Simulation summary

PBE run on BiSbSe3, Mg substituting for Bi in a sheet, 1 in 4 (remark: doubtful) finished: work function Φ = 5.40 eV
r2SCAN run on Si2 Ta1, (0001) thin film, ≈9 Å thick, Ta → Mo substitution at the outermost Ta sites finished: work function Φ = 4.45 eV
PBEsol run on Mg2 Zn1 (space group C2/m), (001) surface plane, d_slab = 7.1 Å finished: work function Φ = 3.79 eV
revPBE run on Ba1 Ge1 Sc1 Si1, (010) thin film, thickness ≈ 8 Å, indices referred to the ordered cell, Pb substituted for the outermost Ge finished: work function Φ = 2.13 eV
r2SCAN run on Pb2 S1 Se1 (space group R-3m), (11-20) surface plane, d_slab = 6.5 Å finished: work function Φ = 4.36 eV
r2SCAN+SOC run on N2 Nb1 Ta1 (space group P-6m2), (11-20) surface plane, d_slab = 4.4 Å finished: work function Φ = 4.17 eV
r2SCAN run on Li, (0001) film, about 10 Å thick, with Au for the outermost Li finished: work function Φ = 4.41 eV
PBEsol run on Co3Al4 (space group Cm), (010) surface, 5.4 Å film finished: work function Φ = 4.22 eV